Simulation summary

We ran r²SCAN+U on KNiBO3 (P213) and found that its magnetic moment per atom is 0.0 μB per atom.
When tetragonal Si2SeS3 (#142) is calculated with DFT (r2SCAN), the magnetic moment per atom is 0.0 μB per atom.